Task: estimate the DFT (r2SCAN) result for Cl on O's site in amorphous In-Zn oxide (In:Zn = 2:1) (at an O site originally bonded to Zn at 1.96 Å, Zn at 2.04 Å, In at 2.13 Å, In at 2.20 Å) (remark: a learned potential made the glass; not checked against measurements; one site in one model).
Answer: energy change on filling the oxygen vacancy from ½Cl₂ (charge 0 before and +1 after, Fermi level at the conduction band edge, negative if favourable) -2.33 eV and energy change on filling the oxygen vacancy from ½Cl₂ (charge +2 before and +1 after, Fermi level at the conduction band edge, negative if favourable) -1.24 eV

Q: What does transition-state theory on r2SCAN+rVV10 give for bis(ethylcyclopentadienyl)ruthenium adsorbed on a full inhibitor layer of pivalic acid (bound by tBuCOOH + OH* → C5H9O2* + H2O; 0.7 per nm²) on methylated amorphous SiO2 (a model of SiOCH), with 2.8 Si-CH3 and 1.4 OH per nm² (1.45 nm² cell) (remark: not checked against measurements; one patch of a glass that a learned potential made; the slab may have a lower form; with estimated vibrations)?
A: The Arrhenius parameter E_a of molecular desorption at 250 °C is 0.63 eV, the log10 of the pre-exponential factor for molecular desorption in s⁻¹ at 250 °C is 18.2, the base-10 logarithm of the rate constant for desorption of the intact molecule in s⁻¹ at 150 °C is 10.7 and the base-10 logarithm of the rate constant for desorption of the intact molecule in s⁻¹ at 250 °C is 12.2.